Simulation summary

Li2CuPa2S6 [C2/m]
functional: HSE
computed band-gap energy: 1.30 eV

triclinic ZrBiCl2 [P-1, #2]
functional: HSE
computed band-gap energy: 0.78 eV

monoclinic MnZnCl4 [P2/m, #10]
functional: r²SCAN+U+rVV10
computed band-gap energy: 3.85 eV

orthorhombic ZnRb2H4 [Pnma, #62]
functional: HSE
computed band-gap energy: 5.19 eV